Calculated properties

ωB97X-V gives the reactant complex of the gas-phase ligand exchange WH3(O)F + AlH3 → WH4(O) + AlH2F (singlet) a length of the additional W-Al bond between the two reactants of 2.83 Å, a Mayer bond order of the extra tungsten–aluminum bond connecting the two reactant fragments of 0.22, a length of the additional O-Al bond between the two reactants of 1.89 Å, a Mayer bond order of the extra oxygen–aluminum bond connecting the two reactant fragments of 0.62 and a Hirshfeld fragment charge (first reactant) of 0.01 e.